First-principles data

Q: What does optPBE-vdW give for InGa4PN3Sb (space group Cm) (remark: doubtful: it includes the strain energy of another functional's geometry)?
A: The ΔE_mix vs. Cm InGa4P4Sb and Cm InGa4N4Sb is 64.67 meV/atom.